Crystal & Space group & Case & Functional & Remark & Result \\
\hline
VSnSe₄ & C2/m & two-dimensional crystal, 1-layer-thick film & MACE-MPA-0 (machine-learned potential) & doubtful: it includes the strain energy of another functional's geometry & energy of formation -0.48 eV/atom \\
Si₃C & P6̄m2 & (112̄0) face, d_slab = 5.1 Å & PBEsol & - & computed band gap 0.00 eV \\
CaNi₄Sb₂ & P4₂/mnm & - & PBEsol & - & density of states within about 0.4 eV of the Fermi level 0.872 states/eV per atom \\
PtS₄F & P1̄ & chlorine dopant on a fluorine site, 1-in-4 replacement & EV93 & - & computed widest gap near the Fermi level 1.803 eV; computed gap between filled and empty levels 1.803 eV \\